First-principles data

According to a learned potential, harmonic, on a structure that the potential relaxed and DFT didn't, TaK$_{3}$SeS$_{3}$ [R3m, #160] has a lowest zone-center optical phonon frequency (MLIP, imaginary shown as negative) of 61 cm⁻¹, a MLIP highest zone-center phonon frequency without the non-analytical correction of 429 cm⁻¹, a minimum phonon frequency over cell-doubling q-points with a machine-learned interatomic potential (negative values denote imaginary frequencies) of -36 cm⁻¹, a largest imaginary phonon frequency from a machine-learning potential (given as negative, 0 if none) of -36 cm⁻¹ and a MLIP maximum phonon frequency of 439 cm⁻¹.
According to a learned potential, harmonic, on a structure that the potential relaxed and DFT didn't, Sc$_{2}$La$_{2}$TeSe$_{5}$ [Amm2, #38] has a lowest zone-center optical phonon frequency (MLIP, imaginary shown as negative) of 61 cm⁻¹, a MLIP highest zone-center phonon frequency without the non-analytical correction of 285 cm⁻¹, a minimum phonon frequency over cell-doubling q-points with a machine-learned interatomic potential (negative values denote imaginary frequencies) of 25 cm⁻¹, a largest imaginary phonon frequency from a machine-learning potential (given as negative, 0 if none) of 0 cm⁻¹, a MLIP maximum phonon frequency of 305 cm⁻¹ and a ⟨ω$_{ph}$⟩ (ML potential) of 141 cm⁻¹.
According to a learned potential, harmonic, on a structure that the potential relaxed and DFT didn't, CrHf$_{2}$Ge$_{2}$TaN$_{8}$ [P222$_{1}$, #17] has a lowest zone-center optical phonon frequency (MLIP, imaginary shown as negative) of 39 cm⁻¹, a MLIP highest zone-center phonon frequency without the non-analytical correction of 815 cm⁻¹, a minimum phonon frequency over cell-doubling q-points with a machine-learned interatomic potential (negative values denote imaginary frequencies) of 30 cm⁻¹, a largest imaginary phonon frequency from a machine-learning potential (given as negative, 0 if none) of 0 cm⁻¹, a MLIP maximum phonon frequency of 815 cm⁻¹ and a ⟨ω$_{ph}$⟩ (ML potential) of 400 cm⁻¹.
According to a learned potential, harmonic, on a structure that the potential relaxed and DFT didn't, Ga$_{6}$La$_{4}$O$_{15}$ [Cm, #8] has a lowest zone-center optical phonon frequency (MLIP, imaginary shown as negative) of 35 cm⁻¹, a MLIP highest zone-center phonon frequency without the non-analytical correction of 782 cm⁻¹, a minimum phonon frequency over cell-doubling q-points with a machine-learned interatomic potential (negative values denote imaginary frequencies) of -38 cm⁻¹, a largest imaginary phonon frequency from a machine-learning potential (given as negative, 0 if none) of -38 cm⁻¹ and a MLIP maximum phonon frequency of 787 cm⁻¹.
At the a learned potential, harmonic, on a structure that the potential relaxed and DFT didn't level, Rh2InP [Pmmn] shows a lowest zone-center optical phonon frequency (MLIP, imaginary shown as negative) of 82 cm⁻¹, a MLIP highest zone-center phonon frequency without the non-analytical correction of 422 cm⁻¹, a minimum phonon frequency over cell-doubling q-points with a machine-learned interatomic potential (negative values denote imaginary frequencies) of 32 cm⁻¹, a largest imaginary phonon frequency from a machine-learning potential (given as negative, 0 if none) of 0 cm⁻¹, a MLIP maximum phonon frequency of 456 cm⁻¹ and a ⟨ω$_{ph}$⟩ (ML potential) of 194 cm⁻¹.
According to a learned potential, harmonic, on a structure that the potential relaxed and DFT didn't, Al$_{2}$Ca$_{3}$SrGe$_{2}$O$_{12}$ [P$\bar{4}$m2, #115] has a lowest zone-center optical phonon frequency (MLIP, imaginary shown as negative) of 27 cm⁻¹, a MLIP highest zone-center phonon frequency without the non-analytical correction of 847 cm⁻¹, a minimum phonon frequency over cell-doubling q-points with a machine-learned interatomic potential (negative values denote imaginary frequencies) of -27 cm⁻¹, a largest imaginary phonon frequency from a machine-learning potential (given as negative, 0 if none) of -27 cm⁻¹ and a MLIP maximum phonon frequency of 847 cm⁻¹.